crystal  space group  system  functional  remark  result
AlGa  R-3m  -1% biaxial strain in the (0001) plane  MACE-MPA-0 (machine-learned potential)  without LO-TO splitting  ω_max(Γ) 216 cm^-1
Nb3Cu  Pm-3n  -  PET-OMat-S (machine-learned potential)  -  polycrystalline shear modulus in the Voigt-Reuss-Hill approximation 57.47 GPa; Young's modulus E in the Hill approximation 153.8 GPa; stiffness matrix element C11 298.9 GPa; stiffness matrix element C12 88.48 GPa; stiffness matrix element C44 37.41 GPa; isotropic Poisson ratio (VRH) 0.338
VPd7  I4/mmm  -  SevenNet-l3i5 (machine-learned potential)  -  volume 15.2 Å3/atom
CsPbBr3  I4/mcm  -  PBE0-1/3  doubtful: it includes the strain energy of another functional's geometry  total-energy difference E − E_Pnma 1.67 meV atom⁻¹
TiNb4C4  I4/m  +1% uniaxial strain along [110]  HSE06  -  theoretical band-gap energy 0.00 eV
ZnPb3S4  R-3m  -  PET-OMAD-S (machine-learned potential)  -  polycrystalline shear modulus in the Voigt-Reuss-Hill approximation 11.65 GPa; Young's modulus E in the Hill approximation 32.83 GPa; stiffness matrix element C11 65.12 GPa; stiffness matrix element C12 60.34 GPa; stiffness matrix element C13 48.96 GPa; stiffness matrix element C33 102.3 GPa
RuZr5N5  C2/m  +3% uniaxial strain along [100]  r2SCAN  -  longest Ru–neighbour distance in the first coordination sphere 2.337 angstrom; mean lateral strain ε_lat -1.043 %
Zr2MnIr2CoAl2  P-4m2  -  PBEsol  doubtful  density of states N(E) averaged over approximately E_F ± 0.2 eV 0.433 states/eV per atom; maximum site-projected spin moment 0.774 μB
Sr4Zr4O11  Amm2  -  v2-sregTM  -  theoretical band-gap energy 0.28 eV
CaTiIrAl  P4/nmm  -1.5% equibiaxial strain in (110)  PET-OMat-S (machine-learned potential)  -  volume 17.2 Å3/atom
MgHgZn2Te4  Amm2  +1% biaxial strain in the (010) plane  HSE06  -  lattice constant a 4.509 angstrom; b-axis length 8.831 angstrom; cell length c 12.88 angstrom; ρ_calc 5.609 g cm⁻³; nearest-neighbor distance averaged over all atoms 2.719 angstrom; minimum first-shell coordination distance d_min of Mg 2.794 angstrom
Ca2GaNbO6  I4/m  -  PBEsol  -  static relative permittivity 41.6